Calculated properties

hydrogen-terminated silicon (111) surface (one H per topmost atom) after uptake of 2.6 HCl per square nanometer, recoil ejection of Cl from the surface, kick along the outward normal to the Cl atom, which has 1 Cl-Si bond to the surface and is outermost, 1.15 nm² cell at 0 K, one trajectory after a recoil of 3.997 eV by r2SCAN molecular dynamics -> surface-normal KE of Cl (t = 281.07 fs) 0.28 eV